{"compound": "cubic Mo3Al", "space_group": "Pm-3n", "system": "H at an interstitial site", "method": "RPBE + defect scattering theory", "remark": "not checked against measurements", "residual resistivity increase per at.% of defects, dilute limit [μΩ cm per at.%]": 1.34}
{"compound": "aqueous Sn–O cleavage reaction between NH2OH (reacting at its O site) and Sn(OH)3-OSn(OH)3 (a molecular model of SnO2)", "system": "3 additional explicit waters, etchant concentration 1 mol/L, via initial coordination of the entering group to the metal", "method": "ωB97M-V/SMD//B3LYP-D4", "remark": "this method missed its lab check; includes the metal's uptake of water; the metal may hold too few waters; forms with a further bridge, which can be much lower, were left out", "ΔG(separated reactants → reactant complex) at 25 °C [kJ mol⁻¹]": -85.7, "ΔG of TS1 for Sn-O bond formation at 25 °C with respect to the separate reactants [kJ mol⁻¹]": -52.4, "G(first intermediate) − G(separated reactants) at 25 °C (intermediate with the bond intact and a new non-water group on the metal) [kJ mol⁻¹]": -64.7, "Gibbs free energy of TS2 (2 H transfers) relative to the separated reactants at 25 °C [kJ mol⁻¹]": -63.0, "relative free energy of the bond-intact second intermediate bearing a new non-aqua ligand on the metal (25 °C, sum of isolated reactants set to zero) [kJ mol⁻¹]": -98.3, "G_rel of the 3rd TS (2 H transfers, T = 25 °C, separated reactants as reference) [kJ mol⁻¹]": -45.3}
{"compound": "cubic palladium", "space_group": "Fm-3m", "system": "H trapped at a vacancy, H adjacent to 3 Pd", "method": "RPBE on rescaled r2SCAN geometries", "remark": "run without spin, though r2SCAN would give the crystal moments", "binding energy of interstitial hydrogen to the vacancy excluding ZPE (positive for attraction) [eV]": 0.19, "zero-point-corrected vacancy binding energy E_bind of interstitial H (ZPE from r2SCAN, positive when binding is favorable) [eV]": 0.07}
{"compound": "aqueous-phase reaction between H2O2 and Ge(SiH3)4 forming H2O and Ge(SiH3)3(OSiH3)", "system": "undissociated species, c = 1 mol/L, pure H2O as implicit solvent only", "method": "DLPNO-CCSD(T)/CBS//B3LYP-D4 plus ωB97M-V/SMD solvation", "remark": "checked against only a few measurements", "Gibbs free energy of reaction at 25 °C [kJ mol⁻¹]": -404.0}
{"compound": "reaction 9 Cu(P(CH3)3)Cp(g) + 13 Al(CH3)3(g) → Cu9Al4(s) + 9 AlCp(g) + 9 P(CH3)3(g) + 39 CH3(g)", "method": "ωB97M(2) with measured sublimation enthalpies and rev-vdW-DF2's formation energy of the solid", "remark": "the same calculation in ωB97M-V missed its lab check", "heat of reaction at 298 K (ΔH) [eV]": 73.70}
{"compound": "amorphous InGaZnO4 (a-InGaZnO4)", "system": "Ga atom (neighbours O at 1.82, 1.87 and 1.91 Å; H at 1.57 Å; nearest metal In at 2.91 Å; 1.57 Å from the defect) at interstitial H (charge -1; as H on metal; nearest metals Ga at 1.6 Å, In at 2.1 Å, In at 2.7 Å, Zn at 3.3 Å and In at 3.4 Å)", "method": "DFT (r2SCAN)", "remark": "not checked against measurements; a learned potential made the glass; usually not the lowest form at this charge; without the cell's charged background, about 0.2 eV higher per unit of positive charge; with the core hole its sign may differ", "initial-state Ga 1s core-level shift (CLS) from the mean Ga binding energy in the defect-free film [eV]": -0.19, "initial-state contribution to the Ga 1s binding energy shift, referenced to the same atom with no defect present [eV]": 0.07}
{"compound": "gaseous RuOI", "system": "name: iodooxoruthenium", "method": "binary-encounter-Bethe (BEB) theory on Hartree-Fock orbitals with an ωB97M-V threshold", "remark": "not checked against measurements; its ionization threshold is unsure; Hartree-Fock's electronic state may differ from DFT's; a ground state's spin is unsure", "electron-impact total ionization cross section (TICS) at 70 eV [Å²]": 11.0, "electron-impact total ionization cross section (TICS) at 100 eV [Å²]": 10.5, "electron-impact total ionization cross section (TICS) at 200 eV [Å²]": 8.27, "electron-impact total ionization cross section (TICS) at 500 eV [Å²]": 4.88, "electron-impact total ionization cross section (TICS) at 1000 eV [Å²]": 2.97}
{"compound": "interstitial C near SiO2 on the (0001) and (000-1) faces of 4H-SiC", "system": "0.5 Å into the 4H-SiC from interface 1, the Si face, (0001), of 4H-SiC against SiO2, bonded to 2 C + 1 Si at charge +2, bonded to 1 C + 3 Si at charge -2, Fermi level at the VBM of 4H-SiC, against graphite", "method": "hybrid DFT (HSE06)", "remark": "one site in one model; not checked against measurements", "E_f (q = +2) [eV]": 3.06, "E_f (q = +1) [eV]": 3.87, "E_f (q = 0) [eV]": 5.19}
{"compound": "Si(100)-(2×1), with one H on each dimer atom, then modified (H replaced by Cl: 3.4 per nm²)", "system": "recoil ejection of SiCl from the surface, kick along the outward normal to the group SiCl as a whole, which has 3 Si-Si bonds to the surface and whose Si lies 1.96 Å below the highest atom, 1.18 nm² cell at 0 K", "method": "DFT (r2SCAN)", "mean length of its Si-Si bonds to the surface (before the kick) [Å]": 2.37, "Si-Cl bond length within the group (before the kick) [Å]": 2.07, "sum of Bader charges over the group's atoms prior to recoil [e]": -0.12}
{"compound": "Σ29(423) symmetric tilt grain boundary about the [11-2] axis in fcc Ag", "method": "RPBE", "remark": "not checked against measurements", "work of separation [J/m²]": 0.86}
{"compound": "gaseous GaMe2(NSi2H6)", "system": "NSi2H6: disilylamido", "method": "PBE0-D3(BJ)", "interatomic distance between the central gallium atom and the carbon atom of the ligand [Å]": 1.949, "interatomic distance between the central gallium atom and the nitrogen atom of the ligand [Å]": 1.865, "intrinsic atomic orbital charge on the central Ga [e]": 0.94, "Q_Bader of the central Ga [e]": 1.42}
{"compound": "bcc Mo(110) / 9 atomic planes of O-terminated monoclinic MoO2(010) / hcp Ru(0001) junction", "system": "films in order from the bottom, supercell of 23/6/27 surface cells, strained ≤ 4% to match, close-packed rows of each film at 5° then 24° to those of the film below", "method": "LDA + Landauer transport", "remark": "the same calculation in r2SCAN missed its lab check on sharp joins of pure metals; an idealized interface; a layer is distorted or partly rebuilt; its magnetic state is unsure; may not be converged; a lower structure may exist", "Sharvin-corrected specific resistance [fΩ m²]": 3.33, "average reflection probability R for electrons incident from the lower Mo side [%]": 79.1, "R̄ (incident from top Ru) [%]": 85.5, "ballistic Landauer conductance per unit area [×10¹⁵ S/m²]": 0.2471}